Computed values

| Crystal | Symmetry | Method | Result |
|---|---|---|---|
| CsLiHgTe₂ | #119 | LDA | enthalpy of formation -0.82 eV per atom |
| YZn₄Ag | #216 | PBEsol | theoretical band gap 0.00 eV |
| HfMoGe | Pnma | PBEsol | lowest Γ-point phonon frequency excluding acoustic modes (imaginary reported as negative) 83.06 cm-1 |
| Hf2N2Se | Immm | HSE06 | theoretical lowest direct band-gap energy E_dir 2.895 eV |